Calculated properties

With DFT (r2SCAN), we obtain for a neutral v(Bi) center (site 2 of 2) in Ca3BiO6 [No. 148] (40-atom host supercell) a mean outward NN displacement Δr around the defect of -0.552 angstrom and a maximum host-atom displacement of 1.823 angstrom.